Computed values

BNbO$_4$ in I$\bar{4}$ was studied in GGA-PBEsol, where its C$_{33}$ equals 157.6 GPa, its C$_{44}$ equals 44.70 GPa, its Voigt-Reuss-Hill Poisson ratio ν$_{VRH}$ equals 0.371, its polycrystalline P-wave velocity equals 8.187 km/s, its polycrystalline shear wave velocity equals 3.705 km/s and its Debye temperature derived from elastic moduli equals 472.2 K.
ScZn$_3$InO$_6$ in R3m (under 4 GPa pressure) was studied in HSE, where its computed min. direct gap equals 3.135 eV.
Within PBEsol+DMFT, MnRh$_2$Al$_3$ in P4/mmm (biaxial ε$_∥$ = +1%, (110) plane) is found to have a largest long-lived d-shell local moment in the paramagnetic state of 2.547 Bohr magnetons and a maximum instantaneous local moment of a d shell of 2.956 Bohr magnetons.
BeCdZn$_2$S$_4$ in R3m was studied in GGA-PBEsol, where its static dielectric constant equals 9.2.